single Ni atom adsorbed on Ir(111) at a biaxial strain of −3% by RPBE (remark: the same calculation in r2SCAN+rVV10 missed its lab check on metal adatoms) => E<sub>ads</sub> (vs. isolated atom, negative = bound) -3.471 eV
a single Sn adatom on Au(111) by PBEsol (remark: the same calculation in r2SCAN+rVV10 missed its lab check on metal adatoms) => E<sub>ads</sub> (vs. isolated atom, negative = bound) -3.897 eV
a single Mg adatom on Rh(111) by r2SCAN+rVV10 (remark: this method missed its lab check on metal adatoms; the slab's magnetism may be an artefact) => E<sub>ads</sub> (vs. isolated atom, negative = bound) -2.827 eV
isolated Co adatom on Al(111) under 3% biaxial tensile strain by r2SCAN+rVV10 (remark: this method missed its lab check on metal adatoms; the adatom is metastable, as it's lower once it enters or rearranges the surface; it's partly embedded in the top layer) => E<sub>ads</sub> (vs. isolated atom, negative = bound) -3.436 eV
a single W adatom on Cu(111) with Pb in a quarter of its top layer by RPBE (remark: the same calculation in r2SCAN+rVV10 missed its lab check on metal adatoms; the adatom is metastable, as it's lower once it enters or rearranges the surface; functionals disagree on its spin; the added element's arrangement is assumed) => E<sub>ads</sub> (vs. isolated atom, negative = bound) -3.328 eV
single W adatom on the Ru(0001) surface alloy with 25 at.% Sb in the outermost layer by RPBE (remark: the same calculation in r2SCAN+rVV10 missed its lab check on metal adatoms; the adatom is metastable, as it's lower once it enters or rearranges the surface; the added element's arrangement is assumed) => E<sub>ads</sub> (vs. isolated atom, negative = bound) -5.455 eV
Ir monomer on Re(0001) by r2SCAN+rVV10 (remark: this method missed its lab check on metal adatoms) => E<sub>ads</sub> (vs. isolated atom, negative = bound) -6.796 eV
S monomer on Ag(100) by PBEsol (remark: not checked against measurements) => E<sub>ads</sub> (vs. isolated atom, negative = bound) -4.498 eV
single Bi adatom on clean NiAl(110) by rev-vdW-DF2 (remark: the same calculation in r2SCAN+rVV10 missed its lab check on metal adatoms) => E<sub>ads</sub> (vs. isolated atom, negative = bound) -3.417 eV
one adsorbed W atom on an V(110) substrate by PBEsol (remark: the same calculation in r2SCAN+rVV10 missed its lab check on metal adatoms) => E<sub>ads</sub> (vs. isolated atom, negative = bound) -7.211 eV